- V₃Ag₂ [I4/mmm], Fe substituting for vanadium (8-fold site), 1 in 15: r2SCAN ΔE_sub 0.84 eV
- Sc2S [P63/mmc], (10-10) surface, 5.9 Å film: r2SCAN E_vac − EF 3.44 eV
- SnGeS4 [I-4]: HSEsol calculated band-gap energy 3.03 eV
- niobium monoxide [Pm3̄m]: LDA+U+SOC N(E) within ~0.4 eV of EF 0.414 states/eV per atom
- La₄AgZn₂Al [R3̄m], Si substituting for Al, 1 in 4: r2SCAN N(E) within ~0.4 eV of EF 0.900 states/eV per atom
- scheelite-type BaMoO4 [I41/a], Lu substituting for Mo, 1 in 4: AM05 total spin moment per cell 3 Bohr magnetons, largest local magnetic moment (spin contribution) 0.546 Bohr magnetons
- Mg3Cd3S5Se [Pm], neutral Mg vacancy (site 1 of 3), 24-atom cell: r2SCAN50 (remark: doubtful) total spin moment per cell 2 Bohr magnetons
- Sc5Ag4In [P4/mmm]: PET-OMAD-S (machine-learned potential) (remark: without LO-TO splitting) maximum zone-center phonon frequency (no LO-TO splitting) 216 1/cm
- Th₂Al₂C₃ [Pnnm]: PET-MAD-S 1.6 (machine-learned potential) ΔHf -0.49 eV per atom
- Hf₃Ti₂Ge₃ [P6₃/mcm], Si substituting for Ge, 1 in 12: vdW-DF2 ΔE_sub -0.18 eV
- Ta₂MoN₃ [P6̄m2], C substituting for N (next to 6 Ta), 1 in 12: vdW-DF-C09 N(E) within ~0.4 eV of EF 0.285 states/eV per atom
- yttrium scandate [R3], La substituting for Sc (site 2 of 2), 1 in 8: HSE06 calculated largest spacing between adjacent energy levels near the Fermi level 5.992 eV, calculated energy gap between occupied and unoccupied states 5.992 eV; vs measured: YScO3 (amorphous): band gap = 6.0 eV (film)
- Cr₈Co [I4/mmm], (110) face, 11.9 Å film: r2SCAN (remark: doubtful) E_vac − EF 4.80 eV
- InAl₂NAs₂ [P3m1], (112̄0) face, 5.8 Å film: LDA VBM depth below vacuum 5.35 eV
- FePtNi3 [Cm]: PBEsol average volume per atom 11.8 A^3/atom
- Sc₄CoRu₃C₈ [I4̄2m]: TASK N(E) within ~0.4 eV of EF 0.399 states/eV per atom
- ordered In₀.₈Al₀.₂P₀.₆Sb₀.₄ [I4̄m2]: r2SCAN calculated lowest direct bandgap 0.626 eV
- PtPdNi₃ [C2/m], Co substituting for Pd, 1 in 6: r2SCAN lattice parameter a 8.422 angstrom, lattice parameter b 2.642 angstrom, cell length c 11.39 angstrom, average of the 12 shortest interatomic distances from the doping site 2.623 angstrom, volume change per atom -1.027 %
- platinum sesquisulfide [R3̄m], neutral S monovacancy (site 2 of 3), 30-atom cell, S-rich: r2SCAN+D3(BJ)+SOC (remark: doubtful: it includes the strain energy of another functional's geometry) ΔEf 2.31 eV
- ZrIBr₂ [Cmcm]: rev-vdW-DF2 N(E) within ~0.4 eV of EF 0.645 states/eV per atom
- Zr₄CuSe₄S₄ [F4̄3m]: r2SCAN N(E) within ~0.4 eV of EF 0.305 states/eV per atom
- ZrFe₃Ge₂ [P6₃/mmc], neutral Fe self-interstitial, 36-atom cell, from the pure elements: r2SCAN+rVV10 ΔEf 0.79 eV
- Ti4Al5 [I4/mmm], (110) surface, 18.3 Å film: HSE06 E_vac − EF 4.49 eV
- Sr₃Al₁₁ [C2/m]: optB88-vdW N(E) within ~0.4 eV of EF 0.387 states/eV per atom